Task: estimate the DD-PBE0 on HSE06 geometries result for a germanium-for-nitrogen substitution in beta-Si$_{3}$N$_{4}$ (charge +2, spin 1/2, on the N site with 3 Si at a mean 1.73 Å, about C1 symmetry, nucleus: N with 3 Si at 1.68 to 1.75 Å, 3.02 Å from the atom with the most spin) (remark: this charge is never the stable one).
Answer: isotropic ¹⁴N hyperfine coupling a 18.7 MHz, axial ¹⁴N hyperfine coupling b (A∥ = a + 2b) 5.19 MHz, quadrupole coupling eQVzz/h of ¹⁴N -1.69 MHz and net spin on the atom (in its Voronoi cell) 0.095 electrons